* Ga5As3Sb2 in I-4m2: DFT-r2SCAN computed band gap 0.45 eV; vs measured: GaAs0.6Sb0.4 (alloy, F-43m): band gap = 0.95 eV (298 K, E0 transition; flash-evaporated films and bulk samples, optical measurement)
* HfSe2 in P63mc: r²SCAN+rVV10 lowest optical-branch frequency at the BZ center (negative for an imaginary mode) 16.82 cm^-1
* SnAs4Se7 in P-3m1, on the lattice of SnSb4Se7: DFT (LDA) DOS near EF (about ±0.4 eV) 0.312 states/eV per atom
* MnRh2Al3 in P4/mmm, +1.5% biaxial strain in the (001) plane, other dimensions held: PBEsol+SOC DOS near EF (about ±0.2 eV) 0.371 states/eV per atom, largest single-site spin moment (m_max) 2.382 μ_B, maximum absolute site-resolved orbital moment m_orb 0.036 μ_B
* PtNi2Pb in I-4m2: DFT-r2SCAN DOS near EF (about ±0.2 eV) 0.772 states/eV per atom, avg. Fermi velocity vF 3.721 10⁵ m/s
* SnCd4Se4Te in R3m, at the lattice parameters of SnGe4Se4Te: rVV10 (remark: without LO-TO splitting) ω_max(Γ) 147 cm^-1
* Ga3AlNAs3 in Amm2: BEEF-vdW computed band gap 0.00 eV
* Ru2MnGa in Fm-3m, at the lattice parameters of Co2MnGa: rMS-RPBEl DOS near EF (about ±0.2 eV) 0.214 states/eV per atom, avg. Fermi velocity vF 4.152 10⁵ m/s, DOS spin polarization near EF 62.38 %, largest single-site spin moment (m_max) 2.245 μ_B